DFT results

La6 O12 U1 [No. 148]
functional: r2SCAN+SOC
remark: doubtful
hole effective mass (harmonic mean over directions): 4.416 m_e

Al1 Au1 Se2 [No. 122]
functional: MACE-MPA-0 (machine-learned potential)
remark: without LO-TO splitting
top zone-centre optical mode: 322 1/cm

TiVSn2S8 [P2/m], +2% biaxial strain in the (001) plane
functional: HSE06+D3(BJ)
largest local magnetic moment (spin contribution): 1.068 μ_B

As2 Ga5 Sb3 [No. 119], ε_[110] = +2.4%, uniaxial
functional: DFT (r2SCAN)
theoretical minimum direct band gap: 0.247 eV

Hg2 Mg3 Se1 Te4 [No. 160]
functional: SevenNet-0 (machine-learned potential)
c44: 10.39 GPa
Poisson's ratio ν_H in the Hill approximation: 0.357
v_L (polycrystal): 3.149 km s⁻¹
aggregate shear-wave velocity V_S: 1.484 km s⁻¹
elastic Debye temperature θ_D: 153.6 K

vanadium digermanide [No. 180]
functional: MACE-MPA-0 (machine-learned potential)
average volume per atom: 14.6 Å^3/atom

HfZr3Co4Ni4In4 [P-43m]
functional: DFT (r2SCAN)
N(E) within ~0.4 eV of E_F: 0.287 states/eV per atom
degree of spin polarisation around E_F: 37.43 %
largest local magnetic moment (spin contribution): 1.590 μ_B

N4 Sc3 Ti2 [No. 166]
functional: hybrid DFT (HSE06)
formation energy per atom: -1.75 eV/atom

Mn7 Pb1 [No. 225]
functional: MS2
N(E) within ~0.2 eV of E_F: 1.029 states/eV per atom
degree of spin polarisation around E_F: -66.48 %
largest local magnetic moment (spin contribution): 3.846 μ_B

As1 Ga1 In1 Sb1 [No. 59], lattice fixed to that of InAlAsSb
functional: PBEsol+D3(BJ)
remark: doubtful
N(E) within ~0.2 eV of E_F: 0.417 states/eV per atom

Al2 As2 Ga1 P1 [No. 44]
functional: GFN1-xTB (tight binding)
average volume per atom: 22.1 Å^3/atom

Eu3 Mg4 Sr1 [No. 123]
functional: PET-OMat-S (machine-learned potential)
average volume per atom: 33.1 Å^3/atom

Lu1 Mn2 Sn2 [No. 139], lattice fixed to that of LuMn2Ge2
functional: PBEsol+DMFT
largest long-lived d-shell local moment in the paramagnetic state: 2.496 μ_B
maximum instantaneous local moment of a d shell: 2.939 μ_B

ZnLuAlSe4 [I-4], at 2 GPa
functional: HSEsol
threshold energy for strong absorption (10 per micrometer): 3.469 eV
power reflection coefficient at 589 nm: 25.94 %
n at 589 nm: 3.076
imaginary part of the refractive index at 589 nm: 0.000
n at 193 nm: 2.258
imaginary part of the refractive index at 193 nm: 2.231

silver tetracyanoborate [No. 215]
functional: DFT (PBEsol)
average volume per atom: 18.4 Å^3/atom

Bi2 S4 Sr1 [No. 166], ordered R-3m structure with 20% unlike-atom pairs
functional: DFT-LDA
remark: doubtful: it includes the strain energy of another functional's geometry
E_rel (reference: R-3m ordering, 40% unlike pairs): 158.7 meV/atom

Al1 Co1 Ti2 [No. 139]
functional: PET-OMat-S (machine-learned potential)
min. optical phonon freq. at Γ (imag. as negative): 172.9 1/cm

Mo2 S1 Se3 [No. 156], ε_biax = -1.5% in the (0001) plane
functional: r2SCAN+D3(BJ)
unit-cell parameter a: 3.219 Å
lattice parameter c: 12.91 Å
crystallographic density D_x: 6.606 g/cm³
average nearest-neighbor distance ⟨d_NN⟩: 2.476 Å
shortest Mo nearest-neighbour distance: 2.404 Å
longest Mo–neighbour distance in the first coordination sphere: 2.518 Å

Pd4 W1 [No. 166]
functional: DFT (PBEsol)
average volume per atom: 14.7 Å^3/atom

Ag1 Au1 Se4 Si1 Zn1 [No. 82]
functional: DFT (r2SCAN)
average volume per atom: 24.0 Å^3/atom

SnGeS4, sheet, on the lattice of SnGeSe4
functional: DFT (PBEsol)
EA: 5.80 eV

In4Al2NAs5 [P3m1], -1% biaxial strain in the (0001) plane
functional: DFT (r2SCAN)
strain along the (0001) plane normal: 0.538 %

Bi4 Se7 Si1 [No. 164], ε_biax = -3% in the (0001) plane
functional: SCAN0
theoretical VBM–CBM gap: 1.57 eV

C30H36Br2N2S4 [P-1]
functional: r2SCAN+D3(BJ)
theoretical VBM–CBM gap: 0.46 eV

Ge5 Ni4 V2 [No. 72], ε_[100] = +1%, uniaxial
functional: DFT (r2SCAN)
average volume per atom: 13.7 Å^3/atom

Ga1 Nb1 Pt1 [No. 189]
functional: DFT (PBEsol)
theoretical VBM–CBM gap: 0.00 eV

Hf5 Ti3 W6 [No. 6]
functional: PET-OMat-S (machine-learned potential)
formation energy per atom: 0.10 eV/atom

Fe7 Ge1 [No. 139]
functional: PET-OMat-S (machine-learned potential)
formation energy per atom: -0.05 eV/atom

K1 Sc1 Te2 [No. 166], lattice fixed to that of RbScTe2
functional: DFT (PBEsol)
average nearest-neighbor distance ⟨d_NN⟩: 3.096 Å
K-site bond length averaged over the 6 nearest neighbours: 3.542 Å

Ba1 O9 Sr2 Ti3 [No. 123], ε_biax = +3% in the (100) plane
functional: DFT (PBEsol)
theoretical minimum direct band gap: 1.931 eV

Si7 Sn9 [No. 156], ε_biax = +1.5% in the (0001) plane
functional: DFT (r2SCAN)
average volume per atom: 28.7 Å^3/atom

Au2 Bi1 In1 [No. 123], ε_[100] = -0.75%, uniaxial
functional: hybrid DFT (HSE06)
remark: doubtful: the k-mesh, or the interpolation on it, may be too coarse
average volume per atom: 24.7 Å^3/atom